Benchmark for Ni2MnGa (I4/mmm)

Lattice constant c
- lab: 6.58 Å (non-modulated tetragonal martensite)
- calculated, DFT (PBEsol): 6.663 Å
- calculated, DFT (PBE): 6.726 Å

Lattice constant a
- lab: 3.852 Å (non-modulated tetragonal martensite)
- calculated, DFT (PBEsol): 3.731 Å
- calculated, DFT (PBE): 3.804 Å